Compound & Space group & Case & Functional & Remark & Result \\
\hline
HfO8Sr6 & Fm-3m & - & Boltzmann equation in the hybrid HSE06 & - & relative weight of the Wigner coherence term in κ_lat at 600 K (BTE with the HSE06 hybrid functional) 18.90 %; HSE06 Boltzmann-transport lattice thermal conductivity anisotropy (highest/lowest direction) at 600 K 1.00; phonon thermal conductivity κph in the direction where it is lowest, from the Boltzmann equation with HSE06 at 600 K 2.37 W m-1 K-1; avg. phonon linewidth/frequency (600 K, BTE, HSE06) 6.50 %; κl,avg (HSE06, T = 600 K) 2.37 W m-1 K-1 \\
InS6Sc3 & R3 & - & r2SCAN & - & largest principal value of the r2SCAN BTE lattice thermal conductivity tensor at 300 K 3.12 W m-1 K-1; bulk-normalised phonon thermal conductivity κph/κph,bulk at grain size d = 50 nm and T = 300 K (r2SCAN) 56.1 % \\
LiRu2Si & Fm-3m & - & G₀W₀@r2SCAN & - & inelastic lifetime τ of 2 eV electrons in the G0W0 approximation 5.1 fs; mean free path for inelastic scattering of 2 eV electrons at the G0W0 level 3.6 nm; mean free path for inelastic scattering of 5 eV electrons at the G0W0 level 2.0 nm; hot-hole lifetime at 2 eV (G0W0) 2.2 fs; inelastic mean free path (IMFP) of 2 eV holes from G₀W₀ 0.7 nm \\
FeCo & Fd-3m & (331) surface & r2SCAN & - & electron work function 4.5 eV \\
Ba2PrSbO6 & R-3 & - & r2SCANh & 4f moments left out & magnetic moment 0.0 μB/atom \\
Fe3Si2Zr & C2/m & - & r2SCAN & - & lowest intraband plasma frequency over all polarization directions 1.21 eV; plasma frequency maximized over polarization directions 2.19 eV; ωp (E ∥ a) 1.53 eV; ħω_p,b 2.19 eV; plasma frequency along the c axis 1.21 eV; root mean square Fermi velocity 1.97 10⁵ m/s \\
Bi3S6Y & P21/m & - & Boltzmann equation in r2SCAN+rVV10 & - & relative coherence contribution to the lattice thermal conductivity at 300 K (BTE, r2SCAN) 15.71 %; ratio of maximum to minimum directional lattice thermal conductivity at 300 K from the Boltzmann transport equation with the r2SCAN functional 3.25; lattice thermal conductivity along the least conductive direction at 300 K (BTE, r2SCAN) 0.85 W m-1 K-1; mean relative phonon linewidth at 300 K (BTE, r2SCAN) 3.14 %; r²SCAN+rVV10 κl,avg at T = 300 K 1.61 W m-1 K-1 \\
CdGaON & Pca21 & - & G₀W₀@r2SCAN (with r2SCAN's spin-orbit coupling added) & - & calculated smallest direct gap from G0W0 with spin-orbit coupling 1.86 eV; lowest direct bandgap relative to the fundamental bandgap (one-shot GW with spin-orbit interaction) 0.00 eV \\
Dy3Ge4Sm2 & P21/c & - & r2SCAN & 4f moments left out & magnetic moment 0.0 μB/atom \\
LaPaTe4 & R-3m & - & r2SCANh, of the electrons alone, at long wavelengths & - & refractive index anisotropy (Δn) 0.139; refractive index 3.417 \\
Cs2O3Ti & Cmcm & - & HSE06, of the electrons alone, at long wavelengths & - & refractive index anisotropy (Δn) 0.101; refractive index 1.828 \\
Na2Sn3Zn & Cm & - & r2SCAN & - & mean interband contribution to Im ε between 800 and 2500 nm 21.9; average 700–1350 nm optical absorption per particle volume for a small spherical nanoparticle in water 3.9 μm² per μm³; average 400–700 nm optical absorption per particle volume for a small spherical nanoparticle in water 10.2 μm² per μm³ \\
GeO3Ra & R-3m & - & r2SCAN & - & shear modulus 73 GPa; Young's modulus E 182 GPa \\
NbO10V3 & P-4m2 & - & r2SCAN+rVV10 & - & calculated direct band gap 1.50 eV \\
PdTa2 & Fmmm & - & r2SCAN, from the Fermi surface & - & ⟨ħω_p⟩ 5.79 eV \\
In3SbTe2 & Immm & - & Eliashberg theory (on r2SCAN's linear response, with PBEsol's spin-orbit correction) & - & λ⟨ω²⟩ 51.2 meV²; logarithmic average phonon frequency ω_log in r2SCAN, including any spin-orbit correction 9.6 meV \\